r²SCAN gives B₆CoLu₂ (space group Pbam, #55) an average QTAIM atomic volume of Lu of 11.8 Å^3, an average QTAIM atomic volume of Co of 10.5 Å^3 and an average QTAIM atomic volume of B of 9.0 Å^3.

r²SCAN predicts that Ag₉Sc₃Zn₂ (space group Immm, #71) has an average QTAIM atomic volume of Sc of 12.2 Å^3, an average QTAIM atomic volume of Ag of 21.4 Å^3 and an average QTAIM atomic volume of Zn of 14.7 Å^3.

r²SCAN gives Cu₂Ga₄RhSr (space group R3̄m, #166) an average QTAIM atomic volume of Sr of 20.6 Å^3, an average QTAIM atomic volume of Rh of 17.1 Å^3, an average QTAIM atomic volume of Cu of 15.3 Å^3 and an average QTAIM atomic volume of Ga of 18.4 Å^3.

r²SCAN gives Fe₈LaV₄ (space group I4/mmm, #139) an average QTAIM atomic volume of La of 20.0 Å^3, an average QTAIM atomic volume of V of 11.7 Å^3 and an average QTAIM atomic volume of Fe of 14.4 Å^3.